Relaxed structures from a DFT study of these cases:
- an O vacancy with 2 N in place of 2 O beside it near the interface of Al2O3 on GaN(0001)
- an O vacancy near the interface of Al2O3 on GaN(0001)

They can include metastable forms and reference structures, such as a clean host or a free molecule. Learned potentials proposed many of the starting structures, and made any amorphous part.

A periodic cell (Al52Ga75H4N77O76, charge -2), relaxed in r2SCAN:
284
Lattice="11.4785 0 0 -0.4415 11.47 0 -0.3313 -0.3754 23.6772" pbc="T T T"
N 7.84 5.487 0.043
N 0.79 10.098 0.012
N 8.722 2.46 0.127
N 2.518 4.024 0.063
N 10.944 4.795 0.08
N 3.877 9.358 0.149
N 6.515 0.171 0.231
N 0.323 1.698 0.18
N 4.736 6.276 0.165
N 1.665 7.07 0.241
N 6.941 8.545 0.161
N 9.142 10.901 0.238
N 10.026 7.819 0.315
Ga 5.134 1.48 0.665
Ga 2.143 2.208 0.689
Ga 7.337 3.728 0.699
Ga 2.524 10.63 0.733
Ga 8.289 0.72 0.845
Ga 10.466 3.021 0.761
Ga 4.3 4.469 0.75
Ga 1.205 5.247 0.789
Ga 9.567 5.99 0.806
Ga 6.543 6.745 0.79
Ga 3.459 7.575 0.821
Ga 0.327 8.37 0.829
Ga 5.64 9.826 0.819
Ga 10.948 11.341 0.78
Ga 8.674 9.102 0.878
N 5.17 1.435 2.657
N 2.102 2.2 2.662
N 10.488 2.971 2.713
N 7.38 3.724 2.688
N 4.299 4.487 2.71
N 1.212 5.26 2.734
N 6.519 6.78 2.741
N 2.531 10.615 2.699
N 10.939 11.37 2.728
N 8.273 0.682 2.775
N 9.595 6.005 2.755
N 3.425 7.558 2.754
N 0.339 8.329 2.765
N 8.705 9.089 2.803
N 5.63 9.845 2.755
Ga 3.419 0.929 3.342
Ga 5.625 3.205 3.344
Ga 6.492 0.173 3.371
Ga 0.341 1.694 3.351
Ga 8.715 2.474 3.375
Ga 2.537 3.973 3.358
Ga 10.929 4.744 3.391
Ga 7.828 5.491 3.381
Ga 4.751 6.266 3.37
Ga 1.658 7.04 3.394
Ga 10.041 7.797 3.391
Ga 6.941 8.564 3.416
Ga 3.856 9.351 3.383
Ga 0.784 10.11 3.399
Ga 9.166 10.878 3.404
N 6.507 0.152 5.326
N 3.419 0.914 5.305
N 0.338 1.68 5.313
N 8.728 2.45 5.335
N 5.636 3.204 5.31
N 2.538 3.97 5.32
N 10.93 4.737 5.344
N 7.838 5.503 5.334
N 4.754 6.274 5.324
N 1.655 7.029 5.343
N 10.044 7.792 5.348
N 3.862 9.337 5.336
N 0.777 10.093 5.345
N 6.951 8.571 5.363
N 9.17 10.861 5.354
Ga 4.311 4.486 5.944
Ga 8.272 0.66 5.976
Ga 5.182 1.421 5.959
Ga 2.099 2.184 5.967
Ga 10.499 2.95 5.981
Ga 7.401 3.722 5.971
Ga 1.215 5.244 5.986
Ga 9.601 6.008 5.99
Ga 6.52 6.781 5.982
Ga 3.424 7.548 5.966
Ga 0.33 8.307 5.986
Ga 8.726 9.074 5.997
Ga 5.623 9.847 6
Ga 2.54 10.606 5.985
Ga 10.936 11.371 5.987
N -0.092 -0.118 7.944
N 8.268 0.637 7.937
N 5.179 1.41 7.914
N 2.1 2.174 7.934
N 10.509 2.939 7.947
N 7.415 3.722 7.93
N 4.325 4.495 7.9
N 6.532 6.794 7.937
N 3.42 7.543 7.917
N 0.331 8.296 7.941
N 2.537 10.593 7.943
N 1.21 5.236 7.956
N 9.598 5.999 7.952
N 8.736 9.067 7.957
N 5.62 9.844 7.967
Ga 8.735 2.415 8.544
Ga 5.64 3.192 8.506
Ga 2.568 3.961 8.53
Ga 4.762 6.292 8.539
Ga 6.5 0.162 8.616
Ga 3.424 0.899 8.579
Ga 0.341 1.65 8.602
Ga 10.91 4.729 8.607
Ga 7.832 5.513 8.604
Ga 1.663 7.033 8.568
Ga 10.053 7.775 8.598
Ga 6.963 8.58 8.595
Ga 3.849 9.312 8.598
Ga 0.781 10.068 8.603
Ga 9.179 10.857 8.591
N 5.658 3.18 10.446
N 8.746 2.389 10.482
N 2.627 3.953 10.494
N 4.778 6.313 10.482
N 1.661 7.007 10.53
N 9.208 10.861 10.54
N 6.46 0.191 10.604
N 3.404 0.888 10.552
N 0.342 1.612 10.592
N 10.896 4.724 10.613
N 7.806 5.512 10.595
N 10.054 7.754 10.558
N 6.972 8.609 10.561
N 3.829 9.284 10.558
N 0.799 10.017 10.569
Ga 7.426 3.671 11.035
Ga 4.419 4.513 11.022
Ga 1.255 5.201 11.03
Ga 2.109 2.188 11.123
Ga 10.475 2.891 11.129
Ga 8.766 9.096 11.132
Ga 8.28 0.626 11.237
Ga 5.113 1.49 11.205
Ga 6.495 6.829 11.227
Ga 3.418 7.487 11.222
Ga 0.33 8.24 11.216
Ga 5.595 9.854 11.158
Ga 2.536 10.571 11.214
Ga 9.55 6.024 11.305
Ga -0.511 11.27 11.269
H 8.327 0.499 12.774
O 5.226 4.744 12.779
O 7.441 3.197 12.857
O 1.441 5.136 12.888
O 1.874 2.437 12.967
O 9.032 9.02 12.98
O 5.195 9.833 12.976
O 4.662 2.086 13.056
O 10.46 2.946 13.051
O 9.074 6.249 13.149
O 6.449 7.371 13.079
O 0.339 7.951 13.147
O -0.226 10.767 13.086
O 2.585 10.855 13.1
N 3.423 7.163 13.153
Al 5.835 3.292 13.679
Al 0.65 3.63 13.684
Al 1.612 6.771 13.656
Al 8.123 7.737 13.792
Al 8.864 3.092 13.922
Al 4.312 5.661 13.94
Al 4.927 8.237 13.906
Al 10.605 9.267 14.034
Al 4.154 10.902 14.032
Al 1.172 11.208 14.249
Al 3.092 2.439 14.282
O -0.294 4.792 14.602
O 8.741 1.55 14.832
Al 9.794 5.824 14.817
O 4.077 3.975 14.868
O 5.666 0.49 14.98
O 8.662 4.45 15.043
O 3.225 0.816 15.145
O 0.562 0.892 15.145
O 9.616 7.701 15.097
O 4.198 9.446 15.116
O 7.137 8.511 15.243
O 0.836 9.724 15.217
O 9.559 10.406 15.18
Al 10.277 0.668 15.309
O 6.58 3.09 15.304
O 1.575 3.243 15.282
O 1.714 6.238 15.407
N 4.835 6.675 15.387
Al 7.109 1.265 15.607
Al 8.181 9.742 16.058
Al 0.509 4.968 16.169
Al 3.176 6.632 16.32
Al 6.351 7.26 16.303
Al 7.479 4.413 16.414
Al 4.593 0.923 16.473
O 7.329 11.182 16.542
Al 0.823 2.116 16.584
O 10.518 5.929 16.604
O 10.487 1.698 16.73
Al 4.388 4.057 16.672
O 7.725 6.247 16.746
Al 1.15 9.166 16.83
Al 4.142 9.271 16.834
O 2.696 8.212 16.944
Al 9.72 7.466 16.991
O 6.213 1.496 17.217
O 3.881 2.455 17.187
O 5.922 4.501 17.444
O 3.23 5.249 17.431
O -0.323 8.508 17.412
O 0.416 3.738 17.466
O 5.432 8.218 17.524
O 8.765 8.97 17.502
O 4.034 10.885 17.51
O 8.67 3.889 17.711
Al 9.615 2.459 18.002
Al 7.187 0.397 18.075
O 1.664 1.446 18.058
O 1.629 9.936 18.424
O 8.587 1.182 18.714
Al 10.162 9.376 18.747
Al 8.999 5.307 18.79
O 9.621 6.998 18.849
Al 3.314 2.346 18.894
O -0.663 11.084 18.893
Al 1.514 0.02 19.117
Al 5.078 7.74 19.228
Al 0.384 3.548 19.324
Al 5.848 4.636 19.265
Al 2.893 5.384 19.346
O 1.572 6.67 19.319
O 5.952 10.842 19.273
O 10.684 2.215 19.407
O 2.209 3.704 19.396
O 4.633 6.053 19.417
O 3.726 8.875 19.433
Al 4.103 10.726 19.422
O 10.664 4.901 19.523
O 3.407 0.663 19.628
Al 1.839 8.491 19.569
Al 9.948 0.534 19.697
O 4.817 3.235 19.678
O 7.502 5.12 19.768
Al -0.284 6.692 19.751
O 8.798 10.218 19.766
O 6.569 8.147 19.981
O -0.033 8.569 19.956
Al 7.151 9.757 19.951
O 1.477 -0.254 21.031
O 6.742 2.084 21.345
O 0.553 3.632 21.288
O 2.994 5.225 21.286
O 3.924 10.642 21.328
O 9.412 0.722 21.433
O 1.96 8.662 21.389
O 5.758 4.774 21.528
O 10.771 6.358 21.518
Al 3.099 0.494 21.648
O 3.401 2.313 21.589
Al 5.229 2.916 21.574
O 8.952 3.857 21.589
Al 7.574 5.116 21.7
O 8.008 6.916 21.738
O 4.805 7.662 21.674
Al 0.397 9.59 21.723
O 7.175 9.813 21.72
Al 2.238 3.68 21.843
Al 10.611 4.534 21.845
O 10.042 9.232 21.847
Al 8.352 2.15 21.931
Al 6.631 8.093 21.927
Al 4.448 5.913 21.993
Al 3.593 9.006 21.974
Al 8.784 10.493 22.063
Al 9.619 7.52 22.176
H -0.041 1.308 22.836
H 6.234 -0.243 22.889
H 1.331 6.717 22.897
N 3.059 0.511 23.622
N 5.251 2.863 23.647

A periodic cell (Al52Ga75H4N77O76, charge +2), relaxed in r2SCAN:
284
Lattice="11.4785 0 0 -0.4415 11.47 0 -0.3313 -0.3754 23.6772" pbc="T T T"
N 3.418 0.859 -0.002
N 5.574 3.212 0.011
N 8.731 2.433 0.134
N 2.513 3.994 0.13
N 10.939 4.782 0.086
N 7.835 5.475 0.068
N 4.72 6.263 0.149
N 6.923 8.534 0.117
N 0.793 10.086 0.092
N 6.523 0.148 0.238
N 0.332 1.677 0.202
N 3.865 9.321 0.169
N 1.653 7.05 0.261
N 10.026 7.828 0.304
N 9.149 10.878 0.291
Ga 5.151 1.46 0.714
Ga 2.152 2.178 0.733
Ga 7.34 3.709 0.711
Ga 10.469 3.008 0.767
Ga 4.303 4.46 0.777
Ga 1.193 5.231 0.815
Ga 9.567 5.986 0.806
Ga 6.521 6.73 0.777
Ga 3.448 7.538 0.84
Ga 5.635 9.807 0.817
Ga 2.544 10.612 0.789
Ga 10.952 11.339 0.836
Ga 8.283 0.71 0.869
Ga 0.323 8.341 0.863
Ga 8.657 9.071 0.887
N 5.175 1.425 2.689
N 2.11 2.186 2.693
N 10.495 2.963 2.719
N 7.382 3.715 2.693
N 4.303 4.484 2.729
N 6.512 6.777 2.729
N 2.54 10.605 2.734
N 8.273 0.672 2.789
N 1.214 5.252 2.753
N 9.599 6.002 2.754
N 3.424 7.545 2.768
N 0.341 8.318 2.787
N 8.698 9.075 2.804
N 5.63 9.833 2.752
N 10.944 11.363 2.762
Ga 6.493 0.159 3.38
Ga 3.425 0.921 3.372
Ga 0.346 1.692 3.368
Ga 8.719 2.47 3.369
Ga 5.627 3.203 3.355
Ga 2.542 3.969 3.37
Ga 10.931 4.738 3.394
Ga 7.824 5.492 3.366
Ga 4.754 6.262 3.384
Ga 1.662 7.028 3.411
Ga 10.04 7.791 3.395
Ga 6.936 8.551 3.417
Ga 3.862 9.334 3.396
Ga 0.79 10.099 3.419
Ga 9.166 10.864 3.404
N 6.501 0.151 5.329
N 3.42 0.918 5.328
N 0.348 1.685 5.32
N 8.73 2.454 5.321
N 5.629 3.213 5.314
N 2.545 3.977 5.328
N 10.941 4.737 5.344
N 7.832 5.511 5.317
N 4.757 6.28 5.335
N 10.051 7.799 5.343
N 3.862 9.334 5.343
N 9.179 10.859 5.346
N 1.665 7.029 5.353
N 6.95 8.567 5.361
N 0.787 10.094 5.357
Ga 8.277 0.66 5.939
Ga 7.399 3.727 5.943
Ga 11.386 -0.095 5.977
Ga 5.185 1.432 5.959
Ga 2.106 2.199 5.973
Ga 10.5 2.948 5.964
Ga 4.311 4.498 5.957
Ga 1.228 5.248 5.992
Ga 9.601 6.01 5.95
Ga 6.519 6.782 5.991
Ga 3.431 7.549 5.981
Ga 0.341 8.306 5.979
Ga 8.726 9.075 5.98
Ga 5.622 9.84 5.991
Ga 2.549 10.607 5.994
N -0.076 -0.098 7.932
N 8.278 0.64 7.883
N 5.183 1.438 7.913
N 2.112 2.21 7.939
N 10.508 2.932 7.921
N 7.409 3.729 7.89
N 4.319 4.525 7.913
N 9.604 6.004 7.893
N 3.432 7.555 7.931
N 0.351 8.303 7.928
N 8.739 9.077 7.938
N 5.616 9.839 7.949
N 1.236 5.25 7.962
N 6.532 6.798 7.954
N 2.548 10.607 7.953
Ga 6.515 0.162 8.537
Ga 8.714 2.419 8.489
Ga 5.637 3.237 8.497
Ga 10.918 4.736 8.523
Ga 10.064 7.773 8.535
Ga 9.187 10.876 8.542
Ga 3.421 0.924 8.563
Ga 0.363 1.671 8.58
Ga 2.586 3.983 8.574
Ga 7.855 5.503 8.556
Ga 4.757 6.309 8.586
Ga 1.684 7.053 8.588
Ga 6.967 8.596 8.574
Ga 3.852 9.316 8.614
Ga 0.784 10.078 8.576
N 8.696 2.384 10.417
N 5.636 3.256 10.432
N 6.49 0.183 10.488
N 3.405 0.939 10.537
N 10.907 4.71 10.473
N 7.859 5.49 10.525
N 4.788 6.357 10.546
N 10.067 7.745 10.469
N 0.785 10.048 10.541
N 9.218 10.894 10.488
N 0.378 1.666 10.587
N 2.637 3.999 10.576
N 1.689 7.044 10.554
N 6.977 8.65 10.567
N 3.821 9.305 10.582
Ga 5.192 1.5 11.009
Ga 10.424 2.905 10.98
Ga 7.411 3.681 11.048
Ga 1.225 5.244 10.987
Ga 8.811 9.111 11.037
Ga 6.573 6.821 11.093
Ga 5.569 9.895 11.123
Ga -0.071 -0.141 11.188
Ga 8.27 0.63 11.186
Ga 2.133 2.237 11.198
Ga 4.427 4.582 11.157
Ga 9.619 5.993 11.201
Ga 0.321 8.261 11.158
Ga 2.519 10.605 11.162
Ga 3.433 7.521 11.402
H 8.248 0.429 12.725
O 7.386 3.161 12.839
O 0.894 5.193 12.82
O 9.207 8.971 12.848
O 4.95 1.772 12.91
O 10.307 2.938 12.87
O 5.261 4.705 12.902
O 5.067 10.264 12.933
O 6.731 7.039 12.967
O -0.263 10.934 13.034
O 2.488 11.084 13.02
O 1.845 2.593 13.143
O 9.367 6.154 13.054
O 0.263 8.055 13.088
N 3.082 7.115 13.226
Al 0.376 3.632 13.475
Al 1.364 6.724 13.625
Al 8.318 7.649 13.632
Al 4.496 0.229 13.661
Al 5.734 3.187 13.732
Al 8.788 3.075 13.908
Al 5.529 6.14 13.948
Al 10.687 9.384 13.855
Al 1.565 -0.216 14.178
N 3.962 6.843 14.447
Al 5.796 9.872 14.454
O 7.296 8.992 14.582
Al 2.811 2.58 14.673
O 8.844 1.51 14.815
O 10.999 4.29 14.816
Al 9.822 5.687 14.794
O 5.846 0.134 14.942
O 4.259 3.542 14.963
O 8.521 4.498 14.985
O 3.426 0.897 15.106
O 9.401 7.502 15.098
O 0.812 9.778 15.14
O 0.645 0.981 15.166
O 9.702 10.345 15.155
Al 10.341 0.626 15.321
O 6.685 2.872 15.253
O 1.354 6.166 15.353
O 6.471 6.086 15.549
Al 7.21 1.152 15.603
O 1.667 3.3 15.795
O 5.156 9.037 15.812
Al 8.291 9.642 15.901
Al 2.95 6.595 15.975
Al 7.257 4.333 16.248
Al 0.448 4.779 16.231
Al 6.326 7.695 16.357
O 10.519 5.922 16.547
O 7.509 11.089 16.523
Al 4.58 0.827 16.602
Al 4.294 3.958 16.705
Al 0.751 2.042 16.773
O 2.512 8.188 16.769
Al 0.992 9.185 16.766
O 10.489 1.442 16.866
Al 9.647 7.403 16.962
O 7.94 8.259 17.008
O 6.228 1.287 17.155
Al 4.044 9.018 17.196
O 3.892 2.341 17.34
O 3.224 5.315 17.255
O 10.759 8.803 17.29
O 5.881 4.366 17.462
O 0.025 3.602 17.589
O 8.602 3.991 17.614
O 3.921 10.774 17.551
O 5.173 7.661 17.699
Al 9.69 2.582 17.937
Al 7.291 0.285 18.056
O 1.612 1.412 18.211
O 1.448 9.869 18.415
O 8.54 1.295 18.669
O 9.547 6.881 18.749
Al 8.959 5.183 18.915
Al 10.349 9.481 18.916
Al 3.309 2.3 19.018
O 8.694 10.108 19.19
O 5.967 10.733 19.218
Al 1.568 -0.009 19.262
O 2.158 3.702 19.288
Al 5.813 4.505 19.272
Al 2.827 5.348 19.297
O 1.525 6.611 19.278
O 3.656 8.826 19.291
O -0.624 11.127 19.26
Al 0.342 3.477 19.435
Al 4.98 7.547 19.441
O 10.577 2.24 19.49
O 4.551 5.849 19.544
Al 4.14 10.689 19.456
O 10.606 4.845 19.645
Al 1.776 8.425 19.559
O 3.403 0.581 19.688
Al 9.867 0.612 19.656
Al -0.338 6.611 19.745
O 4.814 3.124 19.757
O 7.438 5.048 19.806
Al 7.184 9.62 19.839
O -0.07 8.414 19.86
O 6.537 8.045 19.99
O 1.551 -0.284 21.164
O 0.547 3.57 21.326
O 2.894 5.169 21.327
O 3.959 10.553 21.34
O 9.318 0.623 21.378
O 6.703 1.999 21.403
O 1.918 8.641 21.373
O 10.775 6.351 21.531
O 3.355 2.276 21.606
Al 5.22 2.873 21.636
O 8.922 3.821 21.613
O 5.739 4.71 21.606
O 4.726 7.61 21.559
O 7.33 9.723 21.601
Al 3.148 0.452 21.724
O 8.034 6.872 21.732
Al 10.59 4.511 21.849
Al 7.546 5.074 21.753
O 10.084 9.276 21.759
Al 8.322 2.104 21.936
Al 2.208 3.641 21.939
Al 6.662 8.053 21.893
Al 0.448 9.644 21.877
Al 4.389 5.835 21.963
Al 3.553 8.953 22.013
Al 9.635 7.527 22.166
Al 8.805 10.488 22.157
H 6.228 -0.229 22.894
H -0.008 1.285 22.858
H 1.311 6.684 22.917

A periodic cell (Al52Ga75H4N77O76, charge +4), relaxed in HSE06:
284
Lattice="11.4785 0 0 -0.4415 11.47 0 -0.3313 -0.3754 23.6772" pbc="T T T"
N 3.422 0.866 0.01
N 5.58 3.224 0.015
N 8.739 2.44 0.148
N 10.952 4.783 0.114
N 7.844 5.48 0.073
N 6.929 8.536 0.133
N 0.801 10.101 0.118
N 6.53 0.153 0.248
N 0.337 1.681 0.225
N 2.518 3.989 0.16
N 4.734 6.268 0.211
N 3.87 9.328 0.181
N 1.662 7.055 0.282
N 10.039 7.834 0.307
N 9.16 10.882 0.301
Ga 5.159 1.466 0.72
Ga 7.349 3.716 0.721
Ga 2.153 2.174 0.762
Ga 10.476 3.009 0.791
Ga 4.31 4.456 0.807
Ga 1.203 5.238 0.842
Ga 9.575 5.994 0.815
Ga 6.543 6.737 0.807
Ga 5.641 9.814 0.829
Ga 2.554 10.62 0.808
Ga 8.29 0.713 0.877
Ga 3.451 7.552 0.869
Ga 0.331 8.349 0.878
Ga 8.668 9.077 0.895
Ga 10.956 11.348 0.86
N 5.18 1.431 2.695
N 2.112 2.188 2.715
N 10.499 2.967 2.736
N 7.387 3.72 2.702
N 2.545 10.61 2.749
N 8.278 0.677 2.796
N 4.307 4.484 2.751
N 1.219 5.255 2.774
N 9.604 6.006 2.762
N 6.521 6.779 2.752
N 3.427 7.551 2.792
N 0.345 8.323 2.801
N 8.704 9.079 2.811
N 5.633 9.837 2.763
N 10.947 11.369 2.781
Ga 6.499 0.165 3.381
Ga 3.431 0.926 3.38
Ga 0.347 1.696 3.383
Ga 8.723 2.473 3.377
Ga 5.635 3.205 3.364
Ga 2.545 3.97 3.385
Ga 10.932 4.742 3.403
Ga 7.833 5.493 3.378
Ga 4.758 6.265 3.393
Ga 1.663 7.033 3.425
Ga 10.043 7.795 3.401
Ga 6.942 8.558 3.422
Ga 3.866 9.34 3.406
Ga 0.792 10.104 3.427
Ga 9.167 10.869 3.411
N 6.506 0.157 5.333
N 3.423 0.923 5.336
N 0.347 1.69 5.335
N 8.734 2.458 5.33
N 5.636 3.214 5.324
N 2.545 3.978 5.344
N 7.836 5.511 5.332
N 4.757 6.281 5.348
N 10.939 4.739 5.354
N 1.662 7.03 5.372
N 10.05 7.8 5.352
N 6.952 8.571 5.369
N 3.862 9.337 5.355
N 0.786 10.097 5.367
N 9.178 10.864 5.354
Ga 8.28 0.668 5.941
Ga 7.405 3.726 5.948
Ga 11.384 -0.09 5.975
Ga 5.188 1.434 5.956
Ga 2.105 2.198 5.975
Ga 10.499 2.953 5.971
Ga 4.314 4.494 5.95
Ga 1.222 5.244 5.991
Ga 9.604 6.01 5.957
Ga 6.523 6.784 5.981
Ga 3.428 7.551 5.975
Ga 0.336 8.31 5.977
Ga 8.728 9.081 5.973
Ga 5.625 9.848 5.978
Ga 2.547 10.613 5.986
N -0.079 -0.093 7.934
N 8.281 0.652 7.892
N 5.183 1.439 7.915
N 2.11 2.206 7.944
N 10.509 2.94 7.935
N 7.416 3.725 7.903
N 4.321 4.516 7.916
N 9.606 6.003 7.909
N 3.421 7.554 7.944
N 0.34 8.305 7.936
N 8.736 9.083 7.934
N 5.612 9.848 7.943
N 1.223 5.241 7.974
N 6.53 6.8 7.955
N 2.543 10.612 7.95
Ga 6.52 0.169 8.523
Ga 8.728 2.424 8.509
Ga 5.646 3.229 8.485
Ga 10.908 4.731 8.547
Ga 7.853 5.501 8.541
Ga 4.757 6.298 8.537
Ga 10.048 7.778 8.524
Ga 6.963 8.606 8.541
Ga 9.185 10.882 8.529
Ga 3.423 0.927 8.551
Ga 0.357 1.675 8.578
Ga 2.582 3.978 8.555
Ga 1.658 7.039 8.55
Ga 3.849 9.332 8.568
Ga 0.779 10.085 8.558
N 5.653 3.245 10.434
N 6.494 0.186 10.479
N 3.417 0.934 10.532
N 8.726 2.4 10.45
N 10.893 4.716 10.529
N 7.838 5.497 10.519
N 4.773 6.34 10.537
N 10.042 7.752 10.471
N 6.964 8.661 10.533
N 0.785 10.049 10.534
N 9.213 10.899 10.48
N 0.379 1.664 10.582
N 2.639 3.994 10.559
N 1.652 7.021 10.554
N 3.812 9.316 10.57
Ga 5.199 1.49 11.003
Ga 7.425 3.683 11.043
Ga 1.214 5.203 10.998
Ga 6.569 6.845 11.032
Ga 8.79 9.126 11.016
Ga 10.455 2.9 11.061
Ga 4.431 4.545 11.102
Ga 3.404 7.53 11.145
Ga 0.291 8.274 11.108
Ga 5.576 9.905 11.098
Ga 2.508 10.626 11.148
Ga -0.079 -0.137 11.166
Ga 8.274 0.637 11.175
Ga 2.135 2.225 11.174
Ga 9.582 6.007 11.2
H 8.233 0.449 12.721
O 9.138 9.016 12.849
O 4.98 1.762 12.917
O 7.404 3.217 12.858
O 5.232 4.733 12.902
O 1.085 5.146 12.873
O 6.675 7.15 12.913
O 5.06 10.248 12.912
O 10.4 2.893 12.969
O -0.28 10.912 13.014
O 2.495 11.038 13.038
O 1.911 2.524 13.074
O 9.255 6.195 13.061
O 0.205 8.059 13.059
N 3.011 7.111 13.275
Al 8.271 7.701 13.626
Al 4.5 0.222 13.659
Al 5.753 3.193 13.724
Al 0.503 3.584 13.663
Al 1.136 6.709 13.671
Al 10.626 9.397 13.849
Al 8.819 3.062 13.908
Al 5.602 6.161 13.869
N 3.776 6.792 14.2
Al 1.096 11.208 14.151
Al 5.738 9.831 14.442
Al 2.865 2.559 14.595
O 10.935 4.501 14.722
O 7.228 8.962 14.675
O 8.819 1.491 14.809
Al 9.673 5.737 14.802
O 4.257 3.585 14.919
O 5.837 0.06 14.961
O 8.45 4.47 15.022
O 3.471 0.919 15.1
O 9.374 7.562 15.094
O 0.786 9.726 15.113
O 9.675 10.36 15.145
O 0.653 0.913 15.172
Al 10.339 0.633 15.295
O 6.644 2.797 15.267
O 1.251 6.254 15.391
O 1.483 3.301 15.454
O 6.318 6.185 15.469
Al 7.205 1.082 15.598
O 4.924 8.831 15.603
Al 8.307 9.628 15.926
Al 2.841 6.592 16.024
Al 0.299 4.852 16.22
Al 7.314 4.12 16.339
Al 6.316 7.737 16.313
O 7.493 11.056 16.54
Al 4.585 0.836 16.605
O 10.358 5.913 16.58
Al 0.759 2.066 16.712
Al 4.37 3.971 16.664
O 2.49 8.19 16.739
O 10.489 1.53 16.795
Al 0.949 9.199 16.766
O 3.292 5.295 17.046
Al 9.592 7.429 17.015
O 7.922 8.256 17.028
O 6.24 1.268 17.164
Al 4.02 9.024 17.166
O 3.893 2.375 17.3
O 10.721 8.82 17.29
O 0.161 3.647 17.537
O 5.935 4.367 17.462
O 3.956 10.76 17.517
O 8.623 3.921 17.651
O 5.234 7.808 17.708
Al 9.666 2.515 17.967
Al 7.292 0.26 18.077
O 1.62 1.431 18.15
O 1.447 9.872 18.389
O 8.567 1.247 18.677
O 9.528 6.894 18.785
Al 8.977 5.179 18.919
Al 10.35 9.483 18.939
Al 3.336 2.328 19.001
Al 1.583 0.014 19.228
O 8.7 10.104 19.219
O 5.966 10.725 19.236
O -0.611 11.134 19.24
O 2.19 3.723 19.307
Al 5.812 4.536 19.296
O 1.554 6.606 19.339
O 3.629 8.832 19.29
Al 0.369 3.498 19.406
Al 4.968 7.574 19.441
O 10.617 2.237 19.454
O 4.521 5.871 19.468
Al 4.136 10.683 19.458
O 3.41 0.593 19.637
O 10.639 4.853 19.574
Al 2.812 5.349 19.583
Al 1.769 8.438 19.581
Al 9.893 0.603 19.69
O 4.821 3.146 19.756
O 7.452 5.048 19.799
Al -0.341 6.607 19.756
O -0.063 8.395 19.828
Al 7.187 9.616 19.867
O 6.515 8.053 20.032
O 1.56 -0.26 21.148
O 0.566 3.605 21.315
O 3.941 10.561 21.331
O 9.339 0.635 21.395
O 6.728 2.048 21.4
O 2.936 5.155 21.411
O 1.903 8.666 21.388
O 10.766 6.332 21.525
O 3.368 2.273 21.605
Al 5.234 2.89 21.649
O 8.951 3.834 21.613
O 5.742 4.747 21.586
O 4.697 7.602 21.572
O 7.353 9.722 21.619
Al 3.148 0.456 21.74
O 8.047 6.88 21.739
Al 7.565 5.085 21.76
O 10.117 9.287 21.755
Al 10.609 4.51 21.897
Al 6.677 8.056 21.916
Al 0.465 9.688 21.915
Al 8.336 2.123 21.958
Al 2.211 3.608 21.986
Al 3.543 8.963 22.026
Al 4.424 5.855 22.058
Al 9.649 7.532 22.17
Al 8.827 10.491 22.17
H 6.237 -0.23 22.906
H -0.006 1.286 22.883
H 1.319 6.694 22.941
